When Zr<sub>3</sub>NbSi<sub>4</sub> [Pm] is calculated with r²SCAN+SOC, the cell volume per atom is 17.0 A^3/atom.